Computed values

formula	symmetry	functional	result
Ba2Mg17	R-3m	DFT-PBE	formation energy from the elements -0.07 eV atom⁻¹
RbScCr2O8	C2/m	DFT-r2SCAN	V/N 17.1 Å^3/atom